ωB97M-V//PBE0-D3(BJ) predicts that the gas-phase reaction InCl2(NHEt) → InHCl2 + HN=CHMe (remark: not checked against measurements) has a reaction enthalpy at 298 K of 86.4 kJ/mol, a Gibbs energy of reaction at 298 K and 1 bar of 39 kJ/mol, a Gibbs energy of reaction at 500 K and 1 bar of 4 kJ/mol and a Gibbs energy of reaction at 700 K and 1 bar of -32 kJ/mol.
r2SCAN gives the (001) HfO2 surface (P2_1/c) (baddeleyite structure, axes a < b < c, β = 100°, 15.6 Å slab, cut between atomic planes 0.21 Å apart, with O outermost on both sides, reconstructed in a cell of 5.11 × 10.36 Å, on one of the slab's two faces, for the Hf atom 0.91 Å below the outermost atom) a Bader charge of 2.58 e and a shortest Hf-O distance of 1.93 Å.
HISS gives O vacancy near the amorphous Hf0.5Zr0.5O2/amorphous SiO2 interface (1.2 Å into the amorphous Hf0.5Zr0.5O2 from interface 1, total charge +1, reaction: H in the O vacancy → the vacancy + H on a nearby anion) (remark: one path at one site in one model; not checked against measurements) a forward barrier of 3.08 eV, a reverse barrier of 0.56 eV and a reaction energy (final less initial state) of 2.52 eV.
HSE06 gives wurtzite-structure GaN with 8.33% of its cation sites occupied by Yb (cell and ions relaxed to zero stress, single Ga44Yb4N48 SQS cell) (remark: not checked against measurements) a lattice constant a of 3.233 Å and a lattice constant c of 5.211 Å.
rev-vdW-DF2 predicts that the reaction CH3CCH* → CH3CC* + H* on Al-terminated θ-CuAl2(001) has a C-H distance in the transition state (breaking bond) of 1.87 Å, a magnitude of the transition state's imaginary frequency (rigid slab) of 631 cm-1, a net Bader charge on the adsorbate in the transition state of -2.13 e and a zero-point correction to the forward barrier of -0.19 eV.
ωB97M-V//ωB97X-D3(BJ) predicts that bond scission of PdH⁺ in vacuum leading to separated Pd⁺ and H (remark: not checked against measurements; includes a large, rough spin-orbit shift) has a dissociation energy at 0 K of 1.88 eV.
ωB97M-V//ωB97X-D3(BJ) predicts that the gas-phase dissociation SiHMeCl⁺ → SiHCl + CH3⁺ (remark: not checked against measurements) has a dissociation energy at 0 K of 4.98 eV.
rev-vdW-DF2 predicts that CFO adsorbed on Ir(111) has a shortest bond from adsorbate O to surface Ir of 2.18 Å, a shortest bond from adsorbate C to surface Ir of 1.97 Å, a O-C bond length within the adsorbate of 1.25 Å and a C-F bond length within the adsorbate of 1.34 Å.
HSE06 (relaxed in HSE06) gives an interstitial N2 molecule in amorphous In-Ga-Zn oxide (In:Ga:Zn = 2:1:1) (EC − EF = 0 eV, reference: N2(g)) (remark: a learned potential made the glass; not checked against measurements; without dispersion) a standard deviation over sites beside voids of the formation energy (charge 0) of 0.69 eV.
r2SCAN predicts that antipolar Pbca-ZrO2 with 3.12% of the host cations replaced by barium and 1.56% of the oxygen sites left vacant to compensate (0% biaxial strain relative to the polar phase's (111) plane, lowest-energy orientation for this phase, one Zr31BaO63 SQS cell) (remark: not checked against measurements) has a shortest edge of the pseudocubic cell of 5.065 Å, a middle edge of the pseudocubic cell of 5.133 Å and a longest edge of the pseudocubic cell of 5.299 Å.
harmonic transition-state theory on rev-vdW-DF2 predicts that the reaction Co(tmeda)Cl* → CoCl* + tmeda* on Co/Si-terminated CoSi(100) (tmeda: tetramethylethylenediamine) (remark: this method missed its lab check on barriers; the barrier may be far too high, as the path may not begin at the reactant's lowest pose; DFT didn't follow the whole path) has a log10 of the forward rate constant in s⁻¹ (200 °C) of 5.1, a log10 of the forward rate constant in s⁻¹ (300 °C) of 6.6, a log10 of the forward rate constant in s⁻¹ (400 °C) of 7.7 and a log10 of the backward rate constant in s⁻¹ (300 °C, per site at unit coverages) of 6.7.
scalar-relativistic CCSD(T) predicts that an isolated neutral Mo–I atom pair (lowest state identified, spin-unrestricted SCF) (remark: unlike r2SCAN's) has a net number of unpaired spins (1.2 Å apart) of 1 and a net number of unpaired spins (1.6 Å apart) of 3.
ωB97M-V//ωB97X-D3(BJ) predicts that the reactant complex of the gas-phase reaction HfCpCl3 + SiH(NH2)3 → HfHCpCl2 + SiCl(NH2)3 (singlet; second reactant: a molecular model of a hydride on nitride; surface modeled: silicon nitride) (remark: not checked against measurements) has an enthalpy at 298 K relative to the separated reactants of -69.1 kJ/mol.
r²SCAN ΔSCF predicts that a Hf atom (bonded to 5 O at 1.97 to 2.29 Å and 1 F at 2.10 Å; bonded to the added F; 3.0 Å into the monoclinic HfO2(010) from the electrode's outer plane) at interstitial F (2.6 Å into the monoclinic HfO2(010) from the electrode's outer plane) in a stack of monoclinic HfO2(010) sandwiched between TiN(001) electrodes with an excess of 3.7 O atoms/nm² (remark: atoms' shifts narrowly missed their lab check; one small model of the interface; includes a wider rearrangement of the stack; the shift's zero is unsure by a few tenths of an eV; the frozen core made Hf's shifts 21% too large in test molecules) has a core-level Hf 4f binding-energy shift (relative to the mean line 3 to 5.5 Å from the metal in the monoclinic HfO2(010) without the defect) of -0.02 eV.
DD-r²SCAN gives an O–Si defect pair (O_{i}–Si_{Ga}) in InGaZnO4 (P2/m) (ordered cation arrangement, most stable geometry at each charge q) (remark: the pair may not be bound; the supercell may bias an open shell's anisotropy; not checked against measurements) a slope of the formation energy with tensile biaxial strain in the (001) plane (charge +2, Fermi level at the valence band top) of 176 meV/% and a slope of the formation energy with tensile strain under uniaxial stress along [100] (charge +2, Fermi level at the valence band top) of 10 meV/%.
r2SCAN gives a Zn atom (bonded to 4 O at 1.94 to 2.07 Å) in amorphous In-Zn oxide (In:Zn = 1:3) (defect-free, quenched sample 3) (remark: such values missed their lab check; a learned potential made the glass; the sign means little, as η is near 1) a quadrupole coupling C_Q of ⁶⁷Zn of -21.0 MHz and a field-gradient asymmetry η of 0.98.